We ran one-shot HSE06 on r2SCAN+rVV10 orbitals and geometries on a substrate-free Hf0.5Zr0.5O2 film 6 cation layers thick, cut parallel to the (100) plane of the antipolar Pbca crystal (indexed on a 10.0 × 5.2 × 5.1 Å cell, Hf and Zr in alternate planes, in-plane lattice relaxed, with areas as cut, bare) (remark: not checked against measurements) and found that its γ_surf (mean of both faces) is 1.83 J m⁻², its E − E(bulk monoclinic P21/c) is 559.1 meV per cation and its bulk energy of the parent phase with respect to monoclinic P21/c bulk is 54.8 meV per cation.